Simulation summary

When the reaction MoCp2* + H* → Mo(Cp)* + CpH* on Mo/Si-terminated tetragonal MoSi2(110) is calculated with optB88-vdW//rev-vdW-DF2 (remark: this method puts whole depositions too far uphill), the energy of reaction with all species adsorbed separately is -0.35 eV.